Calculated properties

pristine titanium (0001) substrate, C atom (in C3H7O; bonded to 3 H and C; one of 2 alike) of reacted iPrOH (split into C3H7O (on Ti) and H (on Ti)), adsorbed at a surface density of 0.84 × 10¹⁴ per cm² by RPBE ΔSCF on r2SCAN+rVV10 geometries (remark: its lab check passed, but had no case like this; other products may be lower) -> C 1s BE (vs. E_F, one-point calibration to experiment) 285.05 eV
pristine cobalt (0001) substrate, C atom (bonded to H and 2 C, and to 2 Co of the surface) of intact adsorbed MgCp2, adsorbed at a surface density of 1.19 × 10¹⁴ per cm² by RPBE ΔSCF on r2SCAN+rVV10 geometries (remark: its lab check passed, but had no case like this; partly dissociated, with a bond stretched by over 18%; at best metastable, as a reacted form is lower) -> C 1s BE (vs. E_F, one-point calibration to experiment) 284.64 eV
bare (0001)-oriented β-Si3N4 surface, C atom (bonded to 3 H and C; 1.9 Å above the adsorbate-free surface's top heavy atom; one of 2 alike) of intact adsorbed SiH3(NiPr2), adsorbed at a surface density of 0.67 × 10¹⁴ per cm² by PBEsol ΔSCF on r2SCAN+rVV10 geometries (remark: its lab check passed, but had no case like this; the surface is metastable, as it has a lower form; at best metastable, as a reacted form is lower) -> C 1s core-level binding energy (CLBE, from the surface's pre-adsorption vacuum level, aligned to one measured peak) 290.95 eV
a-SiO2 with F coverage of 4.1 nm⁻², C atom (bonded to 3 H and Al; one of 2 alike) of intact adsorbed AlMe2Cl, adsorbed at a surface density of 0.69 × 10¹⁴ per cm² by HSE06 ΔSCF on r2SCAN+rVV10 geometries (remark: its lab check passed, but had no case like this; one small patch, and a learned potential made the glass; the surface is metastable, as it has a lower form; at best metastable, as a reacted form is lower) -> C 1s core-level binding energy (CLBE, from the surface's pre-adsorption vacuum level, aligned to one measured peak) 289.04 eV
clean (0001)-oriented α-Al2O3 surface, C atom (bonded to 3 H and N; one of 6 alike) of intact adsorbed Al(NMe2)3, adsorbed at a surface density of 0.73 × 10¹⁴ per cm² by HSE06 ΔSCF on r2SCAN+rVV10 geometries (remark: its lab check passed, but had no case like this; partly dissociated, with a bond stretched by over 18%) -> C 1s core-level binding energy (CLBE, from the surface's pre-adsorption vacuum level, aligned to one measured peak) 290.62 eV
La2O3(0001) (hexagonal, hydroxylated, 10.0 OH/nm²), C atom (in C9H24N3Zr; bonded to 2 H, N and C; one of 3 alike) of the adsorbed product of the step O-H* + Zr(NEtMe)4 → O-Zr(NEtMe)3* + HNEtMe, adsorbed at a surface density of 0.83 × 10¹⁴ per cm² by PBEsol ΔSCF on r2SCAN+rVV10 geometries (remark: its lab check passed, but had no case like this; one of several forms of this termination; the surface is metastable, as it has a lower form; the product may have lower forms; a little less sure, as it converged slowly) -> C 1s core-level binding energy (CLBE, from the surface's pre-adsorption vacuum level, aligned to one measured peak) 289.40 eV
pristine tungsten (110) substrate, C atom (bonded to H, 2 C and Ru, and to W of the surface; one of 2 alike) of intact adsorbed RuCp2, adsorbed at a surface density of 0.88 × 10¹⁴ per cm² by r2SCAN ΔSCF on r2SCAN+rVV10 geometries (remark: its lab check passed, but had no case like this; partly dissociated, with a bond stretched by over 18%) -> C 1s BE (vs. E_F, one-point calibration to experiment) 284.26 eV
(2×2)-O/Ru(0001) (0.25 ML, hcp hollow), C atom (bonded to 3 H and Pt; C-Pt 2.12 Å) of intact adsorbed Pt(MeCp)Me3, adsorbed at a surface density of 0.99 × 10¹⁴ per cm² by PBEsol ΔSCF on r2SCAN+rVV10 geometries (remark: its lab check passed, but had no case like this; partly dissociated, with a bond stretched by over 18%) -> C 1s BE (vs. E_F, one-point calibration to experiment) 283.21 eV
hydroxylated anatase TiO2(001) surface (4.7 terminal OH/nm²), C atom (in C7H20NSi, which has no bond to the surface; bonded to 2 H, N and C; one of 2 alike) of reacted SiMe3(NEt2) (turned into C7H20NSi (with H from the slab, with no bond to the surface)), adsorbed at a surface density of 0.78 × 10¹⁴ per cm² by PBEsol ΔSCF on r2SCAN+rVV10 geometries (remark: its lab check passed, but had no case like this; the real surface's full reconstruction is left out; other products may be lower) -> C 1s core-level binding energy (CLBE, from the surface's pre-adsorption vacuum level, aligned to one measured peak) 292.15 eV
bare β-Ga2O3(010), C atom (bonded to 3 H and Si; one of 3 alike) of intact adsorbed SiMe3Cl, coverage 0.73 per nm² by r2SCAN ΔSCF on r2SCAN+rVV10 geometries (remark: its lab check passed, but had no case like this; the surface is metastable, as it has a lower form; at best metastable, as a reacted form is lower) -> C 1s core-level binding energy (CLBE, from the surface's pre-adsorption vacuum level, aligned to one measured peak) 290.83 eV
non-crystalline Ta2O5 carrying 4.7 OH per nm² of surface, C atom (in C8H19N2Ta; bonded to 3 H and C; one of 5 alike) of the adsorbed product of the step O-H* + O-Ta(NtBu)(NEt2)2* → (O)2Ta(NtBu)(NEt2)* + HNEt2 (earlier: Ta(NtBu)(NEt2)3 binds at O-H and loses NEt2 as HNEt2), adsorbed at a surface density of 0.79 × 10¹⁴ per cm² by r2SCAN ΔSCF on r2SCAN+rVV10 geometries (remark: its lab check passed, but had no case like this; one small patch, and a learned potential made the glass; the surface is metastable, as it has a lower form; the product may have lower forms) -> C 1s core-level binding energy (CLBE, from the surface's pre-adsorption vacuum level, aligned to one measured peak) 289.10 eV
clean Ge(100)-p(2×2) with buckled dimers, C atom (bonded to 3 H and Al, and to Ge of the surface) of intact adsorbed AlMe3, adsorbed at a surface density of 0.78 × 10¹⁴ per cm² by r2SCAN ΔSCF on r2SCAN+rVV10 geometries (remark: its lab check passed, but had no case like this; at best metastable, as a reacted form is lower) -> C 1s core-level binding energy (CLBE, from the surface's pre-adsorption vacuum level, aligned to one measured peak) 289.32 eV
HfO2(001) (monoclinic, hydroxylated, bridging OH at 7.6 nm⁻²), C atom (bonded to H and 2 C) of intact adsorbed acetylacetone (enol), adsorbed at a surface density of 0.95 × 10¹⁴ per cm² by r2SCAN ΔSCF on r2SCAN+rVV10 geometries (remark: its lab check passed, but had no case like this; at best metastable, as a reacted form is lower) -> C 1s core-level binding energy (CLBE, from the surface's pre-adsorption vacuum level, aligned to one measured peak) 289.81 eV
bare, unpassivated (111) Cu2O, C atom (in C2H6Ga; bonded to 3 H and Ga; one of 2 alike) of reacted GaMe3 (split into C2H6Ga (on O) and CH3O (with O from the slab, with no bond to the surface)), adsorbed at a surface density of 0.81 × 10¹⁴ per cm² by PBEsol ΔSCF on r2SCAN+rVV10 geometries (remark: its lab check passed, but had no case like this; another termination may be more stable; the surface is metastable, as it has a lower form; includes a rearrangement of the slab; other products may be lower) -> C 1s core-level binding energy (CLBE, from the surface's pre-adsorption vacuum level, aligned to one measured peak) 288.77 eV
bare, unpassivated (110) In0.5Ga0.5As, C atom (bonded to H and 2 O) of intact adsorbed HCOOH, adsorbed at a surface density of 0.69 × 10¹⁴ per cm² by HSE06 ΔSCF on r2SCAN+rVV10 geometries (remark: its lab check passed, but had no case like this; the alloy is an ordered stand-in; less sure, as electrons probably drifted into a level that the hole pulls down) -> C 1s core-level binding energy (CLBE, from the surface's pre-adsorption vacuum level, aligned to one measured peak) 293.72 eV
bare, unpassivated (110) GaAs, C atom (bonded to 3 H and Si; one of 2 alike) of intact adsorbed SiMe2(NMe2)2, adsorbed at a surface density of 0.74 × 10¹⁴ per cm² by HSE06 ΔSCF on r2SCAN+rVV10 geometries (remark: its lab check passed, but had no case like this) -> C 1s core-level binding energy (CLBE, from the surface's pre-adsorption vacuum level, aligned to one measured peak) 289.57 eV